Simulation summary

With HSE06+D3, we obtain for alpha-nitrogen (N) (pressure: 3 GPa) (remark: doubtful: two programs disagree under rVV10) a smallest first-neighbour distance of nitrogen of 1.100 Å, a maximum distance from N to its first-shell neighbors of 1.100 Å and a relative volume variation of -25.15 %.
With r2SCAN+D3(BJ), we obtain for CuC4N2H4Cl2 (space group C2/m) a smallest first-neighbour distance of nitrogen of 1.336 Å and a maximum distance from N to its first-shell neighbors of 1.336 Å.
Calculations on ScInAl2N4 (space group C2/m) with r²SCAN yield a smallest first-neighbour distance of nitrogen of 2.063 Å and a maximum distance from N to its first-shell neighbors of 2.270 Å.
Calculations on yttrium scandium aluminum nitride (YScAl2N4) (space group C2/m) with r²SCAN yield a smallest first-neighbour distance of nitrogen of 2.046 Å and a maximum distance from N to its first-shell neighbors of 2.425 Å.
With HSE06, we obtain for indium gallium aluminum nitride (InGaAl2N4) (space group C2/m) a smallest first-neighbour distance of nitrogen of 2.008 Å and a maximum distance from N to its first-shell neighbors of 2.232 Å.